DFT results

[PBEsol] Ba2ReNiO6 in Fm-3m (remark: doubtful): mean distance from the Re site to its 6 nearest neighbours = 1.911 Å
[r2SCAN+D3(BJ)] Re3S3SeTe2 in Cm: mean distance from the Re site to its 6 nearest neighbours = 2.531 Å
[r2SCAN+D3(BJ)] Ta4ReSe10 in Cm: mean distance from the Re site to its 6 nearest neighbours = 2.528 Å
[r2SCAN] RePdO4 in P21/c: mean distance from the Re site to its 6 nearest neighbours = 1.905 Å
[r2SCAN+D3(BJ)] TaRe3S4Te4 in Pm: mean distance from the Re site to its 6 nearest neighbours = 2.567 Å
[rev-vdW-DF2] TiReSe4 in P2/m: mean distance from the Re site to its 6 nearest neighbours = 2.541 Å